Simulation summary

crystal; theory; remark; minimum energy thermochemically required for the reaction at 0 K [eV]
the gas-phase dissociative ionization e⁻ + AlH2(SiMe3) → AlH2 + SiMe3⁺ + 2 e⁻; r2SCAN-D4//ωB97X-D3(BJ); not checked against measurements; 8.97
ion-pair dissociation of gaseous Co(O2CH) into Co⁺ and O2CH⁻ by electron impact; PBE0-D3(BJ)//ωB97X-D3(BJ); "not checked against measurements; the double hybrid and the other functionals disagree"; 8.03